With r²SCAN+U, we obtain for Na<sub>4</sub>Ni<sub>2</sub>Sn<sub>5</sub>O<sub>14</sub> (#5) a cell volume per atom of 13.1 Å3/atom.

Calculations on HfWSe (#129) with the learned potential PET-MAD, at its own relaxed structure and not DFT's yield a volume after relaxation with a machine learning potential of 19.74 Å3/atom, a formation energy from a machine learning potential at its own optimized geometries of -0.727 eV/atom and a ΔE<sub>MLIP</sub> vs. competing phases (all phases MLIP-relaxed) of 140 meV per atom.

With r²SCAN+U+rVV10, we obtain for Cs<sub>2</sub>NaMoCl<sub>6</sub> (#146) (remark: the magnetic order is undecided) a net magnetic moment μ of 0.10 μ_B/atom.

With r2SCAN, we obtain for Co5(PO4)3 (P1) a largest local moment of 2.47 μ_B, a saturation magnetization of 0.34 T, a magnitude of the spin polarisation of the Fermi-level density of states of 100 % and a lowest energy among non-FM spin configurations, referenced to FM of -2.6 meV per magnetic atom.

With PBE+U, we obtain for Li<sub>2</sub>FeO<sub>3</sub> (#9) a ΔE<sub>f</sub> of -1.86 eV/atom.

Calculations on Fe2O3·2H2O (C2) with PBE yield a cell volume per atom of 11.0 Å3/atom.

Calculations on CoUO4 (Imma) with r²SCAN+U yield a ΔE<sub>f</sub> of -2.70 eV/atom.

Calculations on SmIrSi<sub>3</sub> (#107) with r2SCAN yield a ΔE<sub>f</sub> of -0.86 eV/atom.

Calculations on K2BaP6 (P6/mcc) with PBEsol yield a ρ of 2.75 g/cm³.

Calculations on BiTe2S (Cmcm) with optB86b-vdW yield a ΔE<sub>f</sub> of -0.10 eV/atom.

With r²SCAN+rVV10, we obtain for Pd<sub>3</sub>BrCl<sub>5</sub> (#8) a cell volume per atom of 23.6 Å3/atom.

With r2SCAN, we obtain for LuPtIn (#189) (non-spin-polarized) a bulk modulus B of 116 GPa.

With r²SCAN+U, we obtain for Cs2CoO3 (C2/m) a ΔE<sub>f</sub> of -1.31 eV/atom.

With r2SCAN, we obtain for ScZr<sub>2</sub>Sb (#131) a ρ of 6.53 g/cm³, an energy relative to competing phases of 144 meV per atom, an energy of cohesion of 4.97 eV/atom and a density of states at the Fermi level of 0.95 per eV per atom.

Calculations on iron(III) tantalate (FeTaO<sub>4</sub>) (#13) with HSE06 yield a computed smallest direct band-gap energy E<sub>g</sub>,dir of 3.70 eV.

With r2SCAN, we obtain for YAu<sub>3</sub> (#59) a ρ of 14.24 g/cm³, an energy relative to competing phases of -27 meV per atom, an energy of cohesion of 4.36 eV/atom and a density of states at the Fermi level of 0.32 per eV per atom.

With r2SCAN, we obtain for Li<sub>4</sub>Sr<sub>3</sub>Sb<sub>4</sub> (#71) a net magnetic moment μ of 0.00 μ_B/atom.

With r2SCAN, we obtain for GdMnAu<sub>2</sub> (#225) a largest local moment of 7.09 μ_B, a saturation magnetization of 0.39 T, a magnitude of the spin polarisation of the Fermi-level density of states of 5 % and a lowest energy among non-FM spin configurations, referenced to FM of -23 meV per magnetic atom.

With r²SCANh, we obtain for LiBeAlF<sub>6</sub> (#149) a net magnetic moment μ of 0.00 μ_B/atom.

Calculations on CsVF<sub>3</sub> (#194) (transition: Néel) with r²SCAN+U fit to orders yield a θ<sub>CW</sub> (fit to energies of magnetic configurations) of -243 K, a magnon bandwidth from energy mapping of 37 meV and a spin-wave velocity (total-energy mapping) of 14.2 km s⁻¹.

With r2SCAN, we obtain for ZnCo<sub>2</sub>Se<sub>4</sub> (#12) a cell volume per atom of 18.1 Å3/atom.

With r²SCAN+rVV10, we obtain for Li<sub>2</sub>SrGeTe<sub>4</sub> (#121) a cell volume per atom of 30.1 Å3/atom.

Calculations on CsGdZnTe<sub>3</sub> (#63) with r²SCAN+rVV10 yield a largest local moment of 7.02 μ_B, a saturation magnetization of 0.00 T and a lowest energy among non-FM spin configurations, referenced to FM of -2 meV per magnetic atom.

Calculations on Hf2SrBaTe6 (Pmn2_1) with r²SCAN+rVV10 yield a cell volume per atom of 33.1 Å3/atom.